the reaction CH2NH* → CHNH* + H* on Ni/Si-terminated NiSi(010) (axes b < a < c) was studied in rev-vdW-DF2 (remark: this method missed its lab check), where its activation barrier from the adsorbed reactant equals 1.02 eV and its energy of the transition state relative to the gas-phase reactant equals -1.45 eV.

Within r2SCAN+rVV10//rev-vdW-DF2, SiO* dissociation to O* + Si* over Si-terminated CoSi$_2$(111) (remark: the same calculation in rev-vdW-DF2 missed its lab check) is found to have an activation barrier from the adsorbed reactant of 1.09 eV and an energy of the transition state relative to the gas-phase reactant of -1.75 eV.

the reaction Al(CH3)(Cp)* → Al(Cp)* + CH3* on Al-terminated Al3Ta(110) was studied in optB88-vdW//rev-vdW-DF2 (remark: the same calculation in rev-vdW-DF2 missed its lab check), where its activation barrier from the adsorbed reactant equals 0.48 eV.

Within optB88-vdW//rev-vdW-DF2, the reaction CH3NH* → CH3* + NH* on Mo(111) (remark: the same calculation in rev-vdW-DF2 missed its lab check) is found to have an activation barrier from the adsorbed reactant of 1.56 eV.

Within r2SCAN+rVV10//rev-vdW-DF2, the reaction TiI4* → TiI3* + I* on Si/Ti-terminated Ti5Si3(0001) (remark: the same calculation in rev-vdW-DF2 missed its lab check; run without spin, with rev-vdW-DF2's change with spin added; the program warned about an electronic state; the barrier may be far too high, as the path may not begin at the reactant's lowest pose; it probably has a faster way to split) is found to have an activation barrier from the adsorbed reactant of 0.79 eV and an energy of the transition state relative to the gas-phase reactant of -2.96 eV.

the reaction cyclo[CH(SiCl2)CHCHCHCH]* → (Cp)* + SiCl2* on Si-terminated C49-TiSi2(021) (axes a < c < b) was studied in rev-vdW-DF2 (remark: this method missed its lab check), where its activation barrier from the adsorbed reactant equals 0.63 eV.

Within r2SCAN+rVV10//rev-vdW-DF2, the reaction BN(CH3)2* → N(CH3)2* + B* on W(110) (remark: the same calculation in rev-vdW-DF2 missed its lab check) is found to have an activation barrier from the adsorbed reactant of 1.37 eV.

decomposition of adsorbed RuH(PF$_3$)$_3$ to adsorbed RuH(PF$_3$)$_2$ and adsorbed PF$_3$ on the Ru(0001) surface was studied in optB88-vdW//rev-vdW-DF2 (remark: the same calculation in rev-vdW-DF2 missed its lab check; an earlier saddle may be higher), where its activation barrier from the adsorbed reactant equals 0.40 eV.

the elementary step CHCHCCCH* → CHCCCH* + CH* on Si-terminated IrSi(011) (b < a < c setting) was studied in optB88-vdW//rev-vdW-DF2 (remark: the same calculation in rev-vdW-DF2 missed its lab check), where its activation barrier from the adsorbed reactant equals 1.84 eV.

Within RPBE//rev-vdW-DF2, the reaction CH$_3$NH$_2$* → CH$_3$NH* + H* on Ru/Si-terminated CsCl-type RuSi(110) is found to have an activation barrier from the adsorbed reactant of 1.31 eV and an energy of the transition state relative to the gas-phase reactant of 0.80 eV.

Within optB88-vdW//rev-vdW-DF2, the surface reaction MoO$_2$(NH$_2$)Br$_2$(ads) → MoO$_2$(NH)Br$_2$(ads) + H(ads) on the Mo/N-terminated (001) plane of β-Mo$_2$N (remark: the same calculation in rev-vdW-DF2 missed its lab check) is found to have an activation barrier from the adsorbed reactant of 1.64 eV.

the reaction Hf(N(CH3)2)2(NH2)* → Hf(HN(CH3)2)(N(CH3)2)(NH)* on Hf/N-terminated HfN(100) was studied in RPBE//rev-vdW-DF2 (remark: the program warned about an electronic state), where its activation barrier from the adsorbed reactant equals 0.62 eV.

Within RPBE//rev-vdW-DF2, the reaction SiC* → C* + Si* on Rh(211) is found to have an activation barrier from the adsorbed reactant of 0.49 eV.

Within RPBE//rev-vdW-DF2, the reaction Si(CH3)(OC(CF3)(CHC(CF3)(O)))* → hfac* + SiCH3* on Ir(111) (hfac: hexafluoroacetylacetonate) is found to have an activation barrier from the adsorbed reactant of 0.30 eV.

the reaction Nb(Cp)* → Nb* + (Cp)* on Si-terminated NbSi2(10-12) was studied in RPBE//rev-vdW-DF2 (remark: a much lower path may exist; DFT didn't follow the whole path), where its activation barrier from the adsorbed reactant equals 3.23 eV.

Within rev-vdW-DF2, decomposition of adsorbed CHCHO to adsorbed HCO and adsorbed CH on the Cu(111) surface (remark: this method missed its lab check) is found to have an activation barrier from the adsorbed reactant of 1.86 eV.

Within optB88-vdW//rev-vdW-DF2, the dissociation of adsorbed CH3C(C)N into adsorbed CH3CC and N on Co(0001) (remark: the same calculation in rev-vdW-DF2 missed its lab check) is found to have an activation barrier from the adsorbed reactant of 0.89 eV.

the reaction Ta(NH3)I4* → TaI4* + NH3* on N-terminated ε-TaN(10-11) was studied in rev-vdW-DF2 (remark: this method missed its lab check), where its activation barrier from the adsorbed reactant equals 0.55 eV.

the reaction CpH* → (Cp)* + H* on Si-terminated hexagonal MoSi2(10-11) was studied in r2SCAN+rVV10//rev-vdW-DF2 (remark: the same calculation in rev-vdW-DF2 missed its lab check), where its activation barrier from the adsorbed reactant equals 1.00 eV and its energy of the transition state relative to the gas-phase reactant equals -0.53 eV.

Within RPBE//rev-vdW-DF2, cleavage of hydrogen from surface-bound CHNH, with CNH and H both staying adsorbed, on NiSi$_2$(111) terminated by silicon is found to have an activation barrier from the adsorbed reactant of 1.10 eV.

the elementary step Ni(CH$_2$CHCH$_2$)$_2$* → Ni(CH$_2$CHCH$_2$)(CH$_2$CHCH)* + H* on the Ni-terminated (100) surface of δ-Ni$_2$Si (axes b < a < c) was studied in optB88-vdW//rev-vdW-DF2 (remark: the same calculation in rev-vdW-DF2 missed its lab check), where its activation barrier from the adsorbed reactant equals 0.62 eV and its energy of the transition state relative to the gas-phase reactant equals -2.10 eV.

Within optB88-vdW//rev-vdW-DF2, the reaction SiBrCH3* → SiCH3* + Br* on Si-terminated TaSi2(10-12) (remark: the same calculation in rev-vdW-DF2 missed its lab check) is found to have an activation barrier from the adsorbed reactant of 0.19 eV.

Within optB88-vdW//rev-vdW-DF2, scission of SiHCl* into SiCl* and H* on the (011) face of PtSi terminated by Si (axes b < a < c) (remark: the same calculation in rev-vdW-DF2 missed its lab check) is found to have an activation barrier from the adsorbed reactant of 0.52 eV.

cleavage of oxygen from surface-bound MoO$_2$Br, with MoOBr and O both staying adsorbed, on Mo$_3$Si(110) terminated by silicon was studied in RPBE//rev-vdW-DF2, where its activation barrier from the adsorbed reactant equals 0.67 eV.